Calculated properties

According to r2SCAN meta-GGA, ZrTi$_2$Ni$_3$PdAs$_4$ (space group Pm) has a field gradient Vzz (Zr) of 5.12 ×10²¹ V/m², a field gradient's asymmetry (Zr) of 0.96, a quadrupole coupling size (Zr) of 21.8 MHz and a highest NQR line (Zr) of 5.80 MHz.

According to r2SCAN+rVV10, RbKTe$_5$ (space group Cm) has a field gradient Vzz (Rb) of -2.07 ×10²¹ V/m², a field gradient's asymmetry (Rb) of 0.42, a quadrupole coupling size (Rb) of 6.68 MHz, a highest NQR line (Rb) of 3.44 MHz, a field gradient Vzz (K) of -0.78 ×10²¹ V/m² and a field gradient's asymmetry (K) of 0.46.

According to r2SCAN meta-GGA, AgSnO(AsO4) (space group C2/c) has a field gradient Vzz (Ag) of 9.03 ×10²¹ V/m², a field gradient's asymmetry (Ag) of 0.88, a field gradient Vzz (Sn) of -21.4 ×10²¹ V/m², a field gradient's asymmetry (Sn) of 0.29, a field gradient Vzz (As) of -1.72 ×10²¹ V/m² and a field gradient's asymmetry (As) of 0.90.

At the r2SCAN meta-GGA level, scandium tungstate (space group Pbcn) shows a field gradient Vzz (Sc) of 0.46 ×10²¹ V/m², a field gradient's asymmetry (Sc) of 0.29, a quadrupole coupling size (Sc) of 2.45 MHz and a highest NQR line (Sc) of 0.520 MHz.

According to r2SCAN meta-GGA, tantalum dioxyfluoride (space group Cc) has a field gradient Vzz (Ta) of -44.3 ×10²¹ V/m², a field gradient's asymmetry (Ta) of 0.21, a quadrupole coupling size (Ta) of 3394 MHz, a highest NQR line (Ta) of 724 MHz, a field gradient Vzz (F) of 10.3 ×10²¹ V/m² and a field gradient's asymmetry (F) of 0.28.

According to r2SCAN meta-GGA, KB5O7(OH)2 (space group P21/c) has a field gradient Vzz (K) of -1.69 ×10²¹ V/m², a field gradient's asymmetry (K) of 1, a quadrupole coupling size (K) of 2.46 MHz and a highest NQR line (K) of 1.42 MHz.

At the r2SCAN+rVV10 level, Cs2Li2HfPo4 (space group C222) shows a field gradient Vzz (Cs) of -3.08 ×10²¹ V/m², a field gradient's asymmetry (Cs) of 0.69, a quadrupole coupling size (Cs) of 0.255 MHz, a highest NQR line (Cs) of 0.052 MHz, a field gradient Vzz (Hf) of 1.12 ×10²¹ V/m² and a field gradient's asymmetry (Hf) of 0.13.

At the r2SCAN+rVV10 level, Sr$_2$YPaP$_4$ (space group P2/m) shows a field gradient Vzz (Y) of 1.77 ×10²¹ V/m² and a field gradient's asymmetry (Y) of 0.63.